First-principles data

## β-LaHO
vdW-DF-cx results
magnetic moment per atom: 0.00 μB/atom

## Sn2Ba (10-11) surface (P-3m1)
GGA-PBE results
workfunction: 3.38 eV

## MgCoGe (P4/nmm), (001) surface
r2SCAN meta-GGA results
C adsorption energy (r2SCAN): 3.49 eV
CH3 adsorption energy (r2SCAN): 0.71 eV
ΔE(C*) − ΔE(CH3*) computed with r2SCAN: 2.78 eV

## Al2BeO4 (P-3m1)
r2SCAN meta-GGA results
magnetic moment per atom: 0.00 μB/atom